compound & case & theory & result \\
\hline
α-Al$_2$O$_3$ & nitrogen-for-oxygen substitution, defect charge of -1 & PBEsol & N–Al distance to the 2 nearest Al neighbors 1.82 Å; N–Al bond-stretching force constant (2 nearest Al neighbours) 13.3 eV/Å²; N–Al distance (3rd to 4th nearest Al atoms) 1.89 Å; N–Al bond-stretching force constant k (3rd–4th closest Al atoms) 7.8 eV/Å² \\
B3 AlP & nitrogen-for-phosphorus substitution, charge-neutral & PBEsol & N–Al distance to the 4 nearest Al neighbors 2.01 Å; N–Al bond-stretching force constant (4 nearest Al neighbours) 3.7 eV/Å² \\